Computed values

formula & symmetry & system & theory & remark & smallest-magnitude principal value of the ¹⁷⁷Hf hyperfine tensor [MHz] & ¹⁷⁷Hf HFC principal value A_ii (second largest in magnitude) [MHz] & ¹⁷⁷Hf principal hyperfine coupling constant (largest in magnitude) [MHz] \\
\hline
monoclinic HfO2 & P21/c & Nb on Hf's site next to S on O's site, charge 0, spin 1/2, on the O site with 3 Hf at a mean 2.08 Å, about C1 symmetry, nucleus: Hf with 7 O at 2.04 to 2.25 Å, 3.35 Å from the atom with the most spin & HSE06 hybrid DFT & hardly checked against measurements for such a metal; the isotropic part lacks core polarization & 14.8 & 15.7 & 16.1 \\